rev-vdW-DF2 gives PF<sub>3</sub> adlayer on the Ir(111) surface (lateral cell area: 1.03 nm²) a work function (6.8 per nm²) of 5.51 eV and a mean Bader charge per adsorbate (6.8 per nm²) of 0.12 e.
HSE06 (relaxed in HSE06) predicts that interstitial O<sub>2</sub> in amorphous In-Zn-O (In:Zn = 2:1) (at a site beside a void where it rests at charge 0 as a triplet O2 molecule, with O bonded to no metal, and O bonded to Zn at 2.27 Å, Zn at 2.45 Å, Fermi level at the conduction band minimum, against O2 gas) (remark: a learned potential made the glass; not checked against measurements, and a related check on crystals missed; without dispersion; one site in one model) has a formation energy (charge 0) of 1.19 eV, a formation energy (charge -1) of 0.88 eV and a formation energy (charge -2) of 0.61 eV.
optB88-vdW//rev-vdW-DF2 gives Al(EtCp)Cl2 adsorbed on Al/Co-terminated CoAl(110) (remark: the same calculation in rev-vdW-DF2 missed its lab check on binding energies) a harmonic free energy of adsorption at 10 Pa (200 °C) of -1.59 eV, a harmonic free energy of adsorption at 10 Pa (300 °C) of -1.28 eV and a harmonic free energy of adsorption at 10 Pa (400 °C) of -0.98 eV.
B3LYP-D4/C-PCM with no outer waters predicts that the aqueous [MoO<sub>2</sub>Cl(OH)<sub>2</sub>]²⁻ ion (trigonal bipyramidal, doublet) has a bond length from Mo to Cl of 2.611 Å, a bond length from Mo to oxo of 1.763 Å, a shortest bond length from Mo to hydroxide of 1.998 Å and a longest bond length from Mo to hydroxide of 2.015 Å.
ωB97X-D3(BJ) gives gaseous Hf(OiPr)2⁺ (doublet, cation of: diisopropoxohafnium) a zero-point energy of 5.386 eV.
r2SCAN+rVV10 gives MeSO3H adsorbed on bare TiN(100) (0.86 intact molecules per nm²) (remark: at best metastable, as a reacted form is lower in r2SCAN+rVV10) a net Bader charge on the adsorbate of -0.06 e and a work function change on adsorption of -0.31 eV.
r2SCAN meta-GGA predicts that O interstitial in 2:3:1 (In:Ga:Zn) amorphous In-Ga-Zn oxide (site that at defect charge 0 hosts a peroxo group, with two O–Ga bonds of 1.93 and 1.96 Å from one O and two of 2.00 and 2.07 Å from the other) (remark: a learned potential made the glass; not checked against measurements, and a related check on crystals missed; a single hole may be bound too weakly; one site in one model; includes a lasting rearrangement of the glass) has a transition level below conduction band (0/-1) of 0.35 eV, a transition level below conduction band (-1/-2) of 1.02 eV, a transition level above valence band (0/-1) of 1.24 eV and a transition level above valence band (-1/-2) of 0.57 eV.
RPBE on rescaled rev-vdW-DF2 geometries gives O-doped stepped Rh(211) (one dopant atom on the Rh site 4.5 Å below the surface) (O moves off-site on relaxation) (remark: the same calculation in rev-vdW-DF2 missed its lab check on pure metals) a substitution energy (O taken from gaseous H2O minus H2, Rh returned to solid Rh) of 3.87 eV.
PBEsol on HSE06 geometries predicts that a Zr-for-Hf substitution in monoclinic hafnia (charge -1, spin 1/2, about C1 symmetry, nucleus: Hf with 7 O at 2.05 to 2.25 Å, 3.57 Å from the atom with the most spin) has a net spin on the atom (in its Voronoi cell) of 0.017 electrons.
HISS gives the Ir interstitial in α-aluminum oxide (R-3c) (N↑ − N↓ equivalent to 0 μB at q = -1 and 1 μB at q = -2) (remark: the same atoms are lower as another defect; such values missed their lab check) a relaxation energy (charge -1, from the geometry of charge -2) of 2.90 eV.
PBE0-D3(BJ) predicts that gaseous CH3C(CH3)O has a C-H distance of 1.09 Å, a C-C distance of 1.51 Å and a C-O distance of 1.21 Å.
rev-vdW-DF2//r2SCAN+rVV10 predicts that the reaction N2H4(g) → NH2* + NH2* (dissociative adsorption; NH2 goes to the N rest atom and NH2 to the Ga adatom) at an adatom and the nearest rest atom (bare Ga and bare N) on clean (2×2)-reconstructed GaN(000-1) with gallium adatoms (lateral cell area of 1.05 nm²) (remark: r2SCAN+rVV10 missed its lab check on barriers) has an activation barrier (from the adsorbed state) of 1.16 eV, a transition-state energy (relative to the separated reactants) of -0.46 eV and a reverse barrier of 2.23 eV.
r2SCAN meta-GGA gives H interstitial in 1:3:2 (In:Ga:Zn) amorphous In-Ga-Zn oxide (OH species in charge state -1, O–Zn bond length 1.98 Å, O–In bond length 2.15 Å, nonbonded H···O 1.74 Å to the next O) (remark: a learned potential made the glass; this method's wavenumbers just missed their lab check) a harmonic O-H stretch wavenumber of 3345 cm-1, a O-H bond length of 0.982 Å and a Bader charge of H of 0.61 e.
LC-ωPBE-D3(BJ)/SMD//B3LYP-D4 with no outer waters and a literature proton hydration energy gives the aqueous half-reaction [Ru(C4H4O6)(H2O)4]⁺ + e⁻ ⇌ [Ru(C4H4O6)(H2O)3] + H2O (ligand, in any protonation state: L-tartrate) (remark: the same calculation in ωB97M-V/SMD missed its lab check; the method's mean absolute error on like measurements is 0.44 V) a standard reduction potential vs SHE of 0.10 V.
rev-vdW-DF2//r2SCAN+rVV10 predicts that the reaction benzotriazole → C6H4N3* + H* (by N-H scission, opening one of the surface's Si-N bonds) on amorphous Si3N4 with 4.3 NH2 and 4.3 NH per nm² (1.16 nm² cell) (remark: r2SCAN+rVV10 missed its lab check on barriers; its edge-sharing tetrahedra may be unusually reactive; one patch of a glass that a learned potential made; the slab has a lower form) has an activation barrier (from the adsorbed state) of 0.45 eV and a transition-state energy (relative to the separated reactants) of -0.58 eV.
ωB97M-V//ωB97X-D3(BJ) gives gaseous IrI (name: iridium monoiodide) (remark: the singlet is spin-contaminated, so the true gap is probably about twice this) an electronic energy of the singlet relative to the triplet of 0.36 eV.